DFT results

Task: estimate the LAK ΔSCF on r²SCAN geometries result for an O atom (neighbours Ga at 1.87 Å (which has 4 O), Zn at 1.94 Å (5 O), Zn at 2.07 Å (4 O)) in a-InGaZnO4 (defect-free quenched configuration #5) (remark: not checked against measurements; a learned potential made the glass).
Answer: core-electron binding energy shift ΔCEBE of O 1s from the O mean in the defect-free film -0.75 eV

Q: What does r²SCAN ΔSCF on r²SCAN+rVV10 geometries give for an O atom (in C4H10AlO; bonded to C and Al, and to Si of the surface) of reacted AlMe2(OiPr) (split into C4H10AlO (on Co and Si) and CH3 (on Si)) on bare CoSi2(111), ending in a Si-Co-Si trilayer (coverage 0.91 per nm²) (remark: not checked against measurements; other products may be lower)?
A: The core-level O 1s binding-energy shift (relative to O bonded to C and Al in gaseous AlMe2(OiPr), after adding the adsorbate-free surface's work function) is 0.89 eV, the initial-state part of the O 1s shift (relative to O bonded to C and Al in gaseous AlMe2(OiPr), after adding the adsorbate-free surface's work function) is 3.42 eV and the final-state (screening) part of the O 1s shift (relative to O bonded to C and Al in gaseous AlMe2(OiPr), after adding the adsorbate-free surface's work function) is -2.53 eV.

Q: What does r²SCAN ΔSCF give for C on Si's site next to interstitial Li in α-quartz SiO2 [P3221] (charge -1, atom: O with 1 C at 1.36 Å and 1 Si at 1.64 Å, 1.4 Å from the defect) (remark: such values missed their lab check)?
A: The O 1s core-level binding energy shift from the defect-free crystal is -0.72 eV, the initial-state contribution to the O 1s core-level shift relative to the perfect crystal is -0.28 eV and the ΔEB(O 1s) due to final-state effects (vs. the pristine host) is -0.44 eV.

Task: estimate the r²SCAN ΔSCF on r²SCAN+rVV10 geometries result for an O atom (in CO; bonded to C) of reacted Cr(CO)6 (split into C5CrO5 (on Cu) and CO (on Cu)) on clean Cu(111) surface (adsorbed at an areal density of 1.14/nm²) (remark: not checked against measurements; other products may be lower).
Answer: O 1s core-level shift (CLS) from O bound to C in gas-phase Cr(CO)6 after conversion to the vacuum scale by adding the adsorbate-free surface's work function -2.38 eV, initial-state contribution to the O 1s core-level shift relative to O bonded to C in gas-phase Cr(CO)6, with the work function of the adsorbate-free surface added 0.31 eV and final-state term of ΔBE(O 1s) vs. O bonded to C in gas-phase Cr(CO)6, after adding the work function Φ of the adsorbate-free surface -2.69 eV

Task: estimate the PBEsol ΔSCF on HSE06 geometries result for an O atom (bonded to 3 La at 2.28 to 2.31 Å; 5.7 Å into the amorphous La2O3 from the interface) in a stack of non-crystalline La2O3 layer over a non-crystalline SiO2 underlayer (remark: atoms' shifts narrowly missed their lab check; one small model of the interface).
Answer: oxygen 1s binding energy minus its average over the interior of the amorphous La2O3 layer -0.32 eV, initial-state (IS) term of the O 1s core-level shift (CLS) with the mean line inside the amorphous La2O3 taken as zero -0.40 eV and final-state term of ΔEB(O 1s) relative to the mean line inside the a-La2O3 0.08 eV

Task: estimate the LAK ΔSCF on r²SCAN geometries result for an O atom (bonded to 2 Si at 1.66 to 1.68 Å and 1 Ti at 2.41 Å; 2.3 Å into the amorphous SiO2 from the electrode's outer plane) in a stack of a-HfO2/a-SiO2 between TiN(001) electrodes with 1.7 extra O atoms per nm² (remark: atoms' shifts narrowly missed their lab check; one small model of the interface; the shift's zero is unsure by a few tenths of an eV; includes this model's interface dipole).
Answer: O 1s core-electron binding energy shift (ΔCEBE), zeroed at the mean for amorphous HfO2 lying 3 to 5.5 Å from the metal 1.79 eV

Task: estimate the HSE06 ΔSCF result for an O atom (bonded to 2 Si at 1.62 to 1.65 Å with an angle of 134°; 3.0 Å from the defect's centre; 1.4 Å into the amorphous SiO2 from the interface) at a Si dangling bond (backed by two Si and one Ge, a centre of the Pb family) with B in place of the Si (charge 0; 1.2 Å into the Si0.5Ge0.5 from the interface) in a stack of SiO2/Si0.5Ge0.5(001) stack with the Si0.5Ge0.5 coherently strained to silicon (remark: atoms' shifts narrowly missed their lab check; one small model of the interface; the alloy is an ordered stand-in).
Answer: O 1s CLS vs. mean BE inside defect-free a-SiO2 -0.82 eV

Q: What does r²SCAN ΔSCF give for an O atom (of a hydroxyl; neighbours Zn at 1.97 Å (which has 4 O), In at 2.11 Å (6 O); H at 0.984 Å; 0.98 Å from the defect) at interstitial H (charge +1; as a hydroxyl; nearest metals Zn at 2.5 Å, In at 2.7 Å, Zn at 2.8 Å, Ga at 3.0 Å and Zn at 3.0 Å) in amorphous In-Ga-Zn oxide (In:Ga:Zn = 1:3:2) (remark: a learned potential made the glass; without the cell's charged background, about 0.2 eV higher per unit of positive charge)?
A: The core-electron binding energy shift ΔCEBE of O 1s from the O mean in the defect-free film is 1.12 eV.

Task: estimate the LAK ΔSCF on r²SCAN geometries result for an O atom (of a hydroxyl; neighbours Ga at 1.89 Å (which has 4 O), Ga at 1.94 Å (5 O); H at 0.998 Å; 1.0 Å from the defect) at an O vacancy holding two H (charge +2; as one H on metal and a hydroxyl; the missing O was bonded to 3 Ga; nearest metals Ga at 1.8 Å, Ga at 1.9 Å, Ga at 2.2 Å, Ga at 2.8 Å and Ga at 2.9 Å) in a-Ga2O3 (remark: a learned potential made the glass; without the cell's charged background, about 0.2 eV higher per unit of positive charge).
Answer: core-electron binding energy shift ΔCEBE of O 1s from the O mean in the defect-free film 1.24 eV

Q: What does PBEsol ΔSCF on HSE06 geometries give for an O atom (bonded to 1 H at 1.00 Å, 1 Zn at 2.11 Å and 2 In at 2.17 to 2.21 Å; bonded to the added H; 7.3 Å into the amorphous In3GaZn2O8 from the interface) at an O vacancy with added 2 H (charge +2; 6.0 Å into the amorphous In3GaZn2O8 from the interface) in a stack of non-crystalline Al2O3 layer over a non-crystalline In3GaZn2O8 underlayer (remark: atoms' shifts narrowly missed their lab check; one small model of the interface; includes a wider rearrangement of the stack; the passivant doesn't stay bonded at the defect)?
A: The O 1s CLS vs. mean BE inside defect-free a-In3GaZn2O8 is 1.58 eV, the O 1s initial-state shift with respect to the average binding energy in the interior of the amorphous In3GaZn2O8 without the defect is 1.11 eV and the core-hole relaxation contribution to the O 1s chemical shift vs. the defect-free a-In3GaZn2O8 interior average is 0.47 eV.

Q: What does PBEsol ΔSCF on HSE06 geometries give for an O atom (bonded to 2 Hf at 2.05 Å and 1 Zr at 2.15 Å; 1.4 Å into the amorphous Hf0.5Zr0.5O2 from the interface) in a stack of amorphous Hf0.5Zr0.5O2 on amorphous SiO2 (remark: atoms' shifts narrowly missed their lab check; one small model of the interface)?
A: The oxygen 1s binding energy minus its average over the interior of the amorphous Hf0.5Zr0.5O2 layer is 0.27 eV, the initial-state (IS) term of the O 1s core-level shift (CLS) with the mean line inside the amorphous Hf0.5Zr0.5O2 taken as zero is 0.07 eV and the final-state term of ΔEB(O 1s) relative to the mean line inside the a-Hf0.5Zr0.5O2 is 0.20 eV.

Task: estimate the HSE06 ΔSCF on r²SCAN geometries result for magnesium replacing hafnium paired with silicon replacing hafnium in monoclinic HfO2 [P21/c] (charge -2, atom: O with 1 Si at 1.64 Å, 1 Hf at 2.06 Å and 1 Mg at 2.08 Å, 1.6 Å from the defect) (remark: such values missed their lab check).
Answer: O 1s binding energy shift with respect to the corresponding site in the pristine bulk 0.17 eV and O 1s XPS chemical shift vs. the mean of all oxygen sites in the defect-free crystal -0.09 eV

Task: estimate the r²SCAN ΔSCF result for a hydroxyl's O at interstitial H (charge -1; with two electrons trapped on metals) in a-In2O3 (remark: a learned potential made the glass; without the cell's charged background, about 0.2 eV higher per unit of positive charge; most sites may ionize in a larger cell; some sites aren't minima in HSE06; most sites include a lasting rearrangement of the glass; most sites are probably less stable than at charge +1).
Answer: average O 1s chemical shift from the mean oxygen binding energy in the defect-free film (16 sites) 1.31 eV, O 1s core-level binding energy shift relative to the O average in the defect-free film (minimum over 16 sites) 0.92 eV and Eb(O 1s, highest of 16 sites) − Eb(O 1s, defect-free film mean) 1.76 eV

Q: What does PBEsol ΔSCF on r²SCAN geometries give for Ge on Zr's site next to interstitial O in monoclinic ZrO2 [P21/c] (charge +2, on the O site with 3 Zr at 2.05 to 2.16 Å, atom: O with 1 O at 1.49 Å and 3 Zr at 2.31 to 2.74 Å, part of the defect) (remark: such values missed their lab check)?
A: The O 1s XPS chemical shift vs. the mean of all oxygen sites in the defect-free crystal is 2.23 eV.

Task: estimate the r²SCAN ΔSCF result for an O atom (of a hydroxyl; neighbours Zn at 1.99 Å (which has 4 O), In at 2.23 Å (6 O), In at 2.35 Å (7 O); H at 0.969 Å; 0.97 Å from the defect) at interstitial H (charge -1; as a hydroxyl; nearest metals Zn at 2.3 Å, In at 2.6 Å, In at 2.7 Å, In at 3.0 Å and In at 3.0 Å) in a-InGaZnO (In:Ga:Zn = 2:1:1) (remark: a learned potential made the glass; it may ionize in a larger cell; metals trap two of the electrons, and in HSE06 such forms are almost never as stable as charge +1; without the cell's charged background, about 0.2 eV higher per unit of positive charge).
Answer: core-electron binding energy shift ΔCEBE of O 1s from the O mean in the defect-free film 1.73 eV

Q: What does PBEsol ΔSCF on r²SCAN+rVV10 geometries give for an O atom (in C5MoO5; bonded to C; one of 5 alike) of reacted Mo(CO)6 (split into C5MoO5 (on Al and Ni) and CO (on Ni)) on clean NiAl(110) slab (adsorbed at an areal density of 1.08/nm²) (remark: not checked against measurements; other products may be lower)?
A: The O 1s binding energy plus the adsorbate-free surface's work function, minus the 1s binding energy of O bonded to C in gaseous hexacarbonylmolybdenum is -2.48 eV.

Task: estimate the HSE06 ΔSCF result for an O atom (bonded to 2 Si at 1.61 to 1.62 Å with an angle of 148°; 3.0 Å from the defect's centre; 2.6 Å into the amorphous Si4O5N2 from the interface) at an N dangling bond (backed by two Si) with S in place of the N (charge 0; 4.8 Å into the amorphous Si4O5N2 from the interface) in a stack of Si4O5N2 on (001)-oriented Si (remark: atoms' shifts narrowly missed their lab check; one small model of the interface).
Answer: O 1s CLS vs. mean BE inside defect-free a-Si4O5N2 -0.26 eV

Q: What does HSE06 ΔSCF on r²SCAN geometries give for an O atom (neighbours Ga at 1.86 Å (which has 4 O), Ga at 1.94 Å (3 O), Zn at 1.94 Å (4 O); 3.08 Å from the defect) at an O vacancy (charge 0; the missing O was bonded to 1 Ga and 2 Zn; nearest metals Ga at 1.4 Å, Zn at 1.6 Å, Zn at 2.2 Å, Ga at 3.1 Å and Ga at 3.5 Å) in amorphous Ga-Zn oxide (Ga:Zn = 1:1) (remark: not checked against measurements; a learned potential made the glass)?
A: The core-electron binding energy shift ΔCEBE of O 1s from the O mean in the defect-free film is -0.09 eV.

Task: estimate the PBEsol ΔSCF on r²SCAN geometries result for carbon replacing aluminum paired with magnesium replacing aluminum in corundum (Al2O3) (charge 0, atom: O with 1 C at 1.28 Å, 1 Mg at 2.04 Å and 1 Al at 2.22 Å, 1.3 Å from the defect) (remark: such values missed their lab check).
Answer: O 1s core-level binding energy shift from the defect-free crystal 2.08 eV

Task: estimate the LAK ΔSCF on r²SCAN geometries result for an O atom (neighbours Ga at 1.87 Å (which has 4 O), Ga at 1.92 Å (4 O), Ga at 1.92 Å (4 O); 2.65 Å from the defect) at an O vacancy holding one H (charge +1; as H on metal; the missing O was bonded to 2 In and 2 Ga; nearest metals Ga at 2.1 Å, In at 2.2 Å, In at 2.2 Å, Ga at 2.4 Å and In at 3.5 Å) in a-InGaZnO (In:Ga:Zn = 3:2:1) (remark: not checked against measurements; a learned potential made the glass; without the cell's charged background, about 0.2 eV higher per unit of positive charge).
Answer: core-electron binding energy shift ΔCEBE of O 1s from the O mean in the defect-free film 1.17 eV